Computed values

With MACE-MPA-0 (machine-learned potential), we obtain for Ta₃SnGe₅ (C2) a bulk elastic modulus of 186 GPa.

With MACE-MPA-0 (machine-learned potential), we obtain for MnCo₂Ni₉ (P4/mmm) (at 4 GPa) a bulk elastic modulus of 224 GPa.

With DFT (PBEsol), we obtain for Pt (R-3m) a bulk elastic modulus of 285 GPa. When Pt (Fm-3m) is measured, the bulk modulus is 275.3 GPa.

With DFT (PBEsol), we obtain for SrLi₆Zn₄ (P-6m2) a bulk elastic modulus of 28 GPa.

With DFT (PBEsol), we obtain for Ni₇SnAl₄ (P-3m1) a bulk elastic modulus of 165 GPa.

Calculations on Ga2Al3BN6 (R3) with PET-OMat-S (machine-learned potential) yield a bulk elastic modulus of 198 GPa.

Calculations on Mo₂Ru₅ (R-3m) with DFT (PBEsol) yield a bulk elastic modulus of 315 GPa.

With N12, we obtain for Ca₄ZnPb₂ (R-3m) (lattice parameters set to Ca₄HgPb₂ values) a bulk elastic modulus of 27 GPa.

Calculations on Re₄Fe₇RhSi₄ (P-43m) with r2SCAN meta-GGA yield a bulk elastic modulus of 267 GPa.

Calculations on C4Cl3CoO4Ge (R3) with r2SCAN+D3(BJ) yield a bulk elastic modulus of 9 GPa.

With PET-OMat-S (machine-learned potential), we obtain for LiCoFeO₃ (C2) a bulk elastic modulus of 150 GPa.

With r2SCAN meta-GGA, we obtain for spinel CdAl₂O₄ (at 4 GPa) a bulk elastic modulus of 214 GPa.

With DFT-LDA, we obtain for FePd₆Cu (P4/mmm) a bulk elastic modulus of 219 GPa.

Calculations on MnCu₂Ga (Fm-3m) (initial symmetry I4/mmm) with MACE-MPA-0 (machine-learned potential) yield a bulk elastic modulus of 113 GPa.

Calculations on TaPdCuIn (F-43m) with DFT (PBEsol) yield a bulk elastic modulus of 177 GPa.

Calculations on LaKF₄ (P4/mmm) with PBEsol+U+D3(BJ) yield a bulk elastic modulus of 64 GPa.

With DFT (PBEsol), we obtain for YbZn₂P₂ (P-3m1) a bulk elastic modulus of 80 GPa.

With SevenNet-0 (machine-learned potential), we obtain for BaSiN₂O₈ (C2/m) a bulk elastic modulus of 79 GPa.

With PET-OMat-S (machine-learned potential), we obtain for Sc₂SbBi (R-3m) a bulk elastic modulus of 60 GPa.

With PET-MAD-S 1.6 (machine-learned potential), we obtain for SnCd3SeTe3 (Amm2) a bulk elastic modulus of 34 GPa.

Calculations on Nb3Cr2Mo4 (P-3m1) with MACE-MPA-0 (machine-learned potential) yield a bulk elastic modulus of 266 GPa.

Calculations on U₂RuC₂ (I4/mmm) with r2SCAN meta-GGA (remark: doubtful) yield a bulk elastic modulus of 180 GPa.

Calculations on Fe₆PtPd (C2/m) (C2/m ordering) with MACE-MPA-0 (machine-learned potential) yield a bulk elastic modulus of 153 GPa.

Calculations on In2MoO6 (I-42m) with DFT (PBEsol) yield a bulk elastic modulus of 146 GPa.

With MACE-MPA-0 (machine-learned potential), we obtain for VRu₇ (Fm-3m) (lattice parameters set to VNi₇ values) a bulk elastic modulus of 790 GPa.

Calculations on ZrV₂S₄ (Cm) with MACE-MPA-0 (machine-learned potential) yield a bulk elastic modulus of 74 GPa.

With MACE-MPA-0 (machine-learned potential), we obtain for Re₃HfS₄Te₄ (R3m) a bulk elastic modulus of 60 GPa.

Calculations on Co2VSi2 (I4/mmm) with DFT (PBEsol) yield a bulk elastic modulus of 205 GPa.

With r2SCAN meta-GGA, we obtain for Rh₂Au (P-3m1) a bulk elastic modulus of 222 GPa.

With r2SCAN meta-GGA, we obtain for Al₃NO₇ (R3m) a bulk elastic modulus of 139 GPa.

With rVV10, we obtain for NiCl₂ (P2₁/c) (lattice parameters set to PdCl₂ values) a bulk elastic modulus of 14 GPa. Experiment gives unstrained NiCl2 (R-3m) a bulk modulus of 25.3 GPa.

With PET-OMat-S (machine-learned potential), we obtain for As₃Al₂N₃P₂ (Cm) a bulk elastic modulus of 42 GPa.